Computed values

HSE06 predicts that technetium in an interstitial position in diamond cubic Si (charge 0, spin 1/2, about D2d symmetry, nucleus: Si with 4 Si at 2.36 Å, 5.93 Å from the atom with the most spin, mean of 8 alike) (remark: sensitive to the k-mesh) has a net spin on the atom (in its Voronoi cell) of 0.006 electrons, a net s spin on the atom (in its PAW sphere) of 0.001 electrons and a net p spin on the atom (in its PAW sphere) of 0.001 electrons.